Calculated properties

the study of a defect (r2SCAN, against HSE06's band edges, with one trapped carrier's self-interaction removed) predicts that substitutional copper on the scandium site in Sc₂Se₃ (space group #70) has a ΔH_f of the defect at E_F = E_VBM + E_g/2 in its most favorable growth limit of 0.74 eV and an E_form (lowest-energy defect site, midgap E_F, growth conditions favouring the defect) of 0.74 eV.